Calculated properties

optB88-vdW on rev-vdW-DF2 geometries gives an ordered monolayer of the alcohol C12H26O (R-OH → RO* + H*, R = dodecyl, H* on a surface anion) on bare RuO2(110) (2.55 molecules per nm², 1 per cell) (remark: not checked against measurements; r2SCAN+rVV10's magnetism here may be an artefact; without spin, though the layer may be magnetic) a reaction energy per molecule (from the uncoated surface and the gas, negative if favourable) of -3.23 eV. DFT (r2SCAN) gives vacancy-mediated migration of Ir in MoP [P-6m2, hexagonal] (on P's site, paired with a vacancy of P) (remark: not checked against measurements; the host rearranges differently round the pair and the lone vacancy) a solute-vacancy binding energy (positive if they attract) of 0.50 eV.